Computed values

compound  case  functional  remark  result
Zr₂Al₂O₇ glass  reaction Al-O + H2 → Al-H + H-O of one molecule with one Al-O bond, at one 1.86 Å bond picked for a low transition state, with the attacked Al bonded to 5 O, and the leaving O to 2 Al and 2 Zr at angles of 90°, 132° and 140° to the bond  r2SCAN on r2SCAN+rVV10 geometries  the same calculation in r2SCAN+rVV10 missed its lab check on reaction energies; a learned potential made the glass; other bonds change too; the search is unsure in glasses with a metal  energy of the product minus that of the free molecule plus the empty glass 0.89 eV
Ni(PF₃)_ads → Ni_ads + PF₃_ads step on the Al-terminated NiAl(100) surface  -  RPBE//rev-vdW-DF2  this method puts whole depositions too far uphill  ΔE_r (each adsorbed species calculated separately) -0.29 eV
AlI₂* → AlI* + I* on the Al-terminated D0₂₃ ZrAl₃(110) surface  -  RPBE//rev-vdW-DF2  this method puts whole depositions too far uphill  ΔE_r (each adsorbed species calculated separately) -0.03 eV
elementary step Al(N(CH₃)₂)2(EtCp)(ads) → Al(N(CH₃)₂)2(ads) + EtCp(ads) on Ni₂Al₃(101̄1) (Al termination)  -  rev-vdW-DF2  this method puts whole depositions too far uphill; an adsorbate's ring lies on the surface, and has nearly left its metal  ΔE_r (each adsorbed species calculated separately) -0.40 eV
hydroxylated α-cristobalite SiO₂(101) (4.9 OH/nm², single silanols)  etch step (*O)3Si(CH3) + HF(g) + H2O(g) → (*O)3SiF + CH4(g) + H2O(g) (HF replacing CH3, with H2O as the proton's relay), 1.63 nm² cell  r2SCAN+rVV10  not checked against measurements; other bonds change too  energy of the separated products relative to the separated reactants -1.41 eV; relative energy of the adsorbed product state (separated reactants = 0) -1.91 eV; desorption energy E_des of both gas-phase products 0.50 eV
SiI₃N(CH₃)₂* → N(CH₃)₂* + SiI₃* on the Si-terminated HfSi(210) surface (b < c < a)  -  rev-vdW-DF2  not checked against measurements; an adsorbate has partly split  ΔE_r (each adsorbed species calculated separately) -0.53 eV
surface reaction HCHO* → CH₂* + O* on the (111) face of iridium at an initial methylcyclopentadienyl (MeCp) coverage of 1.9 nm⁻²  1.61 nm² cell  r2SCAN+rVV10//rev-vdW-DF2  not checked against measurements; an adsorbed state may be short-lived  ΔE_r (each adsorbed species calculated separately) -0.26 eV
(111)-oriented β-PbF₂ surface  ligand transfer F* + SiCl2(CH3)2 → Cl* + SiFCl(CH3)2, which hands Cl to a top Pb atom (originally bonded to 7 F), 1.35 nm² cell  ωB97M-V//r2SCAN+rVV10  not checked against measurements; may include a rearrangement of the surface  net reaction energy including product desorption, relative to the separated reactants -0.89 eV
bare bixbyite In2O3(111)  etch step COF2(g) → COF (on 1 In and 1 O) + F (on 2 In), with the surface's In-O parted (COF2 breaking its C-F bond), 1.78 nm² cell  RPBE//r2SCAN+rVV10  not checked against measurements  ΔE_rxn from isolated reactants to product -1.43 eV
(CH₃)₂NNH₂(a) → N(CH₃)₂(a) + NH₂(a) on the platinum (111) surface  -  optB88-vdW//rev-vdW-DF2  not checked against measurements  ΔE_r (each adsorbed species calculated separately) -0.28 eV
hydroxylated (0001) surface of α-Al₂O₃ with a bridging OH density of 15.3 nm⁻²  reaction O-H* + CoCp(CO)2 → O-Co(CO)2* + CpH (first ligand exchange), 1.37 nm² cell  r2SCAN+rVV10  not checked against measurements; other bonds change too  overall reaction energy, from separated reactants to separated products 0.75 eV
dissociation of adsorbed CHC into adsorbed C2 and H on Rh(100)  -  optB88-vdW//rev-vdW-DF2  not checked against measurements  ΔE_r (each adsorbed species calculated separately) 0.82 eV
reaction Al(C2H5)2(hfac)* → Al(C2H5)(hfac)* + C2H5* on Al/Cu-terminated η2-CuAl(001) (axes b < c < a)  hfac: hexafluoroacetylacetonate  optB88-vdW//rev-vdW-DF2  this method puts whole depositions too far uphill  ΔE_r (each adsorbed species calculated separately) -0.70 eV
SiH₂OC(CH₃)(CHC(CH₃)(O))* → acac* + SiH₂* on Ru(101̄1)  acac: acetylacetonate  optB88-vdW//rev-vdW-DF2  not checked against measurements  ΔE_r (each adsorbed species calculated separately) -0.59 eV
the reaction Me-amd* + O* → CH3NC(CH3)NCH2* + OH* on Cu(111)  Me-amd: N,N'-dimethylacetamidinate  rev-vdW-DF2  not checked against measurements  ΔE_r (each adsorbed species calculated separately) 0.05 eV
Br atom transfer from adsorbed SiBr₄ to the Si-terminated Mo₅Si₃(110) surface, leaving SiBr₃*  -  RPBE//rev-vdW-DF2  not checked against measurements  ΔE_r (each adsorbed species calculated separately) -0.79 eV